{"compound": "zinc-blende GaP", "space_group": "F-43m", "system": "Cu on Ga's site, charge 0, spin 1, about C3v symmetry, nucleus: P with 4 Ga at 2.36 to 2.37 Å, 5.98 Å from the atom with the most spin, mean of 3 alike", "method": "DFT-HSE06", "remark": "sensitive to the k-mesh; the isotropic part lacks core polarization", "isotropic ³¹P hyperfine coupling a [MHz]": 6.23, "axial ³¹P hyperfine coupling b (A∥ = a + 2b) [MHz]": 4.35}
{"compound": "cubic InP", "space_group": "F-43m", "system": "magnesium-phosphorus pair (Mg(In)–P(In)), charge 0, spin 1/2, about C1 symmetry, nucleus: P with 3 P at 2.23 to 2.27 Å, part of the defect, 2.64 Å from the atom with the most spin", "method": "DD-PBE0 on HSE06 geometries", "remark": "the isotropic part lacks core polarization", "isotropic ³¹P hyperfine coupling a [MHz]": 2090, "axial ³¹P hyperfine coupling b (A∥ = a + 2b) [MHz]": 32.8}